DFT results

crystal  space group  system  method  result
SiGe2N4  P21/m, #11  -  MS2  conduction-band effective mass 0.31 m_e
ZnCdMgS3  P3m1, #156  -1.2% biaxial strain in the (0001) plane  PBE  strain perpendicular to the (0001) plane 0.864 %